Computed values

| Formula | Space group | Case | lab value | Theory | Remark | Formation energy [eV/atom] |
|---|---|---|---|---|---|---|
| Ti3CN2 | Immm | - | - | PBE | - | -1.50 |
| Ga2Al2NP3 | Pm | - | - | PET-MAD-S 1.6 (machine-learned potential) | - | -0.51 |
| TaNbN2 | P-6 | - | - | vdW-DF-cx | doubtful: it includes the strain energy of another functional's geometry | -1.38 |
| magnesium cadmium mercury oxide MgCdHgO3 | Cm | - | - | PBEsol | - | -1.30 |
| Al2Si2O7 | C2/c | - | Al2Si2O7 (phase not stated): formation enthalpy = -767.5 kcal/mol (298 K) | PBEsol | - | -2.99 |
| t-zirconium dioxide | - | - | ZrO2 (monoclinic, P21/c): formation enthalpy = -261.5 kcal/mol (298 K) | PW91 | doubtful: it includes the strain energy of another functional's geometry | -3.50 |
| BiAs2SbSe3Te3 | - | atomically thin sheet | - | revPBE | doubtful: it includes the strain energy of another functional's geometry | -0.09 |
| GeTiO3 | R-3 | - | - | LDA | doubtful: it includes the strain energy of another functional's geometry | -2.55 |
| CdSnO3 (cadmium metastannate) | C2/m | - | - | PBE | doubtful: it includes the strain energy of another functional's geometry | -1.36 |
| PtPdNi2Si2Ge2 | Pm | - | - | PET-OMat-S (machine-learned potential) | - | -0.42 |
| beta-gallium(II) selenide | P63/mmc | - | GaSe (phase not stated): formation enthalpy = -38.5 kcal/mol (298 K) | LDA | doubtful: it includes the strain energy of another functional's geometry | -0.53 |
| In4P3N | P-43m | - | - | PBE | - | -0.06 |